Calculated properties

ordered Hf0.5Zr0.5O2 [Pc, monoclinic], Ta_Hf center, net spin moment: 0 μB for charge -3, 1 μB for charge -4 | r²SCAN (remark: one charge would lose its carrier to a band; from an extrapolated curve; such values missed their lab check) | relaxation energy (charge -4, from the geometry of charge -3) 0.73 eV | Huang Rhys factor (charge -4, from the geometry of charge -3) 40